Within GW (G0W0 from PBEsol), tetragonal HfZr3O8 (#121) is found to have a theoretical bandgap energy of 5.8 eV.

monoclinic Ta2W2CN (#10) ([100] axis strained uniaxially by -0.75%) was studied in DFT (r2SCAN), where its theoretical bandgap energy equals 0.0 eV.

tetragonal ZnO (zinc(II) oxide) (#136) was studied in DFT (LDA), where its theoretical bandgap energy equals 0.7 eV. Measurements on ZnO (P63mc) find a band gap of 3.4 eV (298 K).

PtPdNi2Si4 (Pm) (+1.5% uniaxial strain along [010]) was studied in DFT (PBE), where its theoretical bandgap energy equals 0.0 eV.

rhombohedral MgZn4S5 (#160) (uniaxial [11-20] strain of -3.6%, laterally clamped) was studied in PBE0, where its theoretical bandgap energy equals 4.2 eV.

rhombohedral RbNiP3O9 (#146) (with the lattice vectors of KNiP3O9) was studied in DFT (PBE) (remark: doubtful), where its theoretical bandgap energy equals 1.6 eV.

monoclinic In4GaP4As (#8) (ε_biax = +2% in the (001) plane) was studied in GLLB-SC, where its theoretical bandgap energy equals 1.1 eV.

rhombohedral AgCoAl (#160) was studied in DFT (r2SCAN), where its theoretical bandgap energy equals 0.0 eV.